First-principles data

Crystal	Symmetry	Functional	Result
trigonal ZnNi3S4	P3m1, No. 156	r2SCAN+rVV10	maximum on-site magnetic moment 1.30 μB; magnetic polarization J 0.00 T; absolute value of the spin polarization at EF 0.00 %
rhombohedral In2HfGeTe6	R3, No. 146	r2SCAN+rVV10	mass per unit volume 6.41 g/cm3; formation energy with respect to competing phases 83 meV/atom; energy of cohesion 3.55 eV per atom
orthorhombic Cu2Ge2Te3	C222_1, No. 20	r2SCAN+rVV10	net magnetization 0.00 μB/atom
monoclinic LiMnMoO4F	Cc, No. 9	r²SCAN	calculated bandgap 2.01 eV